cubic CsIn$_{2}$ [Pm$\bar{3}$m, cubic]
functional: r2SCAN
density: 4.43 g/cm³
energy above competing phases: 55 meV/atom
cohesive energy: 2.07 eV/atom
states at Fermi level: 0.33 per eV per atom

Zr5O2N4I4 [P-3m1]
functional: r2SCAN+rVV10
density: 6.14 g/cm³
energy above competing phases: 44 meV/atom
cohesive energy: 6.09 eV/atom

rhombohedral TiSiOF$_{6}$ [R3m, rhombohedral]
functional: r2SCAN+rVV10
density: 2.67 g/cm³
energy above competing phases: 92 meV/atom
cohesive energy: 5.39 eV/atom

hexagonal TiVN$_{2}$ [P6$_{3}$/mmc, hexagonal]
functional: r2SCAN
density: 5.77 g/cm³
energy above competing phases: 125 meV/atom
cohesive energy: 6.26 eV/atom
states at Fermi level: 0.65 per eV per atom

tetragonal YMo [P4/nmm, tetragonal]
functional: r2SCAN
density: 6.69 g/cm³
energy above competing phases: 127 meV/atom
cohesive energy: 4.75 eV/atom
states at Fermi level: 1.03 per eV per atom

Cs2TiSe3 [Cmcm]
functional: r2SCAN
density: 4.31 g/cm³
energy above competing phases: -43 meV/atom
cohesive energy: 3.78 eV/atom

trigonal AgHf$_{2}$VO$_{7}$ [P$\bar{3}$, trigonal], spin-restricted
functional: r2SCAN+U
density: 6.71 g/cm³

ZrIrS4 [P2/m]
functional: r2SCAN+rVV10
density: 5.75 g/cm³
cohesive energy: 5.30 eV/atom
states at Fermi level: 0.143 per eV per atom

BaLa2Ge5 [Fdd2]
functional: HSE06
density: 6.08 g/cm³
energy above competing phases: 52 meV/atom

monoclinic Sr$_{2}$In$_{3}$N$_{2}$ [P2/m, monoclinic]
functional: r2SCAN
density: 6.16 g/cm³
energy above competing phases: 40 meV/atom
cohesive energy: 3.44 eV/atom
states at Fermi level: 0.10 per eV per atom

GeSb4Se4 [P-3m1]
functional: r2SCAN+D4
density: 5.87 g/cm³
energy above competing phases: 39 meV/atom
states at Fermi level: 0.01 per eV per atom

Ag3RhHfO5 [C2/m]
functional: r2SCAN
density: 8.18 g/cm³
energy above competing phases: 69 meV/atom
cohesive energy: 4.87 eV/atom

Y4ZrSi [P-1]
functional: r2SCAN
density: 4.66 g/cm³
energy above competing phases: 86 meV/atom
cohesive energy: 4.77 eV/atom
states at Fermi level: 0.86 per eV per atom

MoPdAg2 [P21/m]
functional: r2SCAN
density: 10.63 g/cm³
energy above competing phases: 51 meV/atom
cohesive energy: 3.88 eV/atom
states at Fermi level: 0.43 per eV per atom

tetragonal BaNi$_{2}$N$_{2}$ [I4/mcm, tetragonal]
functional: r2SCAN
density: 5.74 g/cm³
energy above competing phases: 88 meV/atom
cohesive energy: 4.50 eV/atom
states at Fermi level: 0.32 per eV per atom

orthorhombic Ta$_{2}$Ir$_{5}$Si [Cmc2$_{1}$, orthorhombic]
functional: r2SCAN
density: 18.76 g/cm³
energy above competing phases: 98 meV/atom
cohesive energy: 7.71 eV/atom
states at Fermi level: 0.30 per eV per atom